First-principles data

r²SCAN gives tetragonal K2CuBrCl6 in I4/mmm, #139 (remark: doubtful) a hole effective mass (harmonic mean over directions) of 0.483 m_0.

LDA gives a sheet of MgV2Cl6 in C2/m (2 layers) (remark: not the ground state; doubtful) a hole effective mass (harmonic mean over directions) of 3.685 m_0.

PBEsol gives Ga2Al3As3Sb2 in Imm2 a hole effective mass (harmonic mean over directions) of 0.140 m_0, a G_Hill of 35.10 GPa, a Hill-averaged Young's modulus of 88.69 GPa, a Poisson's ratio (Hill) of 0.263 and an empirical-model Hv of 5.301 GPa.

LDA predicts that Ba4Ca5Se3Te6 in C2 has a hole effective mass (harmonic mean over directions) of 0.360 m_0 and a Ca3SeTe2–Ba3SeTe2 mixing energy (P-3m1 endmembers as reference) of 51.49 meV atom⁻¹.

LDA predicts that a sheet of monoclinic GaTe in C2/m (1 layer) has a hole effective mass (harmonic mean over directions) of 0.335 m_0.

r²SCAN predicts that monoclinic ordered Sn0.25Ge0.5Si0.25SeS in P2, #3 has a hole effective mass (harmonic mean over directions) of 1.427 m_0, a G_Hill of 13.78 GPa, a Hill-averaged Young's modulus of 33.89 GPa, a SnGe2SiSe8–SnGe2SiS8 mixing energy (P2 endmembers as reference) of 5.174 meV atom⁻¹, a Poisson's ratio (Hill) of 0.230 and a polycrystalline longitudinal sound velocity of 3.222 km s⁻¹.

r²SCAN predicts that tetragonal Cs2PtF4BrCl in I4mm, #107 has a hole effective mass (harmonic mean over directions) of 2.009 m_0.

PBEsol gives monoclinic ordered AgSe0.5S1.5 in Cc, #9 a hole effective mass (harmonic mean over directions) of 1.155 m_0.

optB88-vdW gives monoclinic ordered In0.4Ga0.2Al0.4As in C2, #5 a hole effective mass (harmonic mean over directions) of 0.121 m_0.

HSE06 predicts that LaLu3Al4O12 in Im-3m has a hole effective mass (harmonic mean over directions) of 0.753 m_0.

LDA+U gives triclinic ScNaNbVO7 in P1, #1 a hole effective mass (harmonic mean over directions) of 2.748 m_0.

r2SCAN+D3(BJ) predicts that monoclinic Bi3SbS2Se2Te2 in Cm, #8 (remark: doubtful: the gap is so narrow that the bands may be inverted) has a hole effective mass (harmonic mean over directions) of 0.188 m_0.

PBEsol gives Ag2HgSeI2 in Cmc21 a hole effective mass (harmonic mean over directions) of 1.812 m_0, a G_Hill of 6.87 GPa, a Hill-averaged Young's modulus of 19.00 GPa, a highest zone-center phonon frequency of the computed cell of 226.6 cm-1, a Poisson's ratio (Hill) of 0.384 and a polycrystalline longitudinal sound velocity of 2.352 km s⁻¹.

MS2 predicts that monoclinic ordered Ga0.25Al0.75As0.5Sb0.5 in Cm, #8 has a hole effective mass (harmonic mean over directions) of 0.202 m_0.

rVV10 gives monoclinic ordered AgAlS0.5Se1.5 in C2, #5 (remark: doubtful) a hole effective mass (harmonic mean over directions) of 0.414 m_0.

AM05 gives tetragonal La2Si2O7 in P43212, #96 (remark: doubtful) a hole effective mass (harmonic mean over directions) of 2.299 m_0.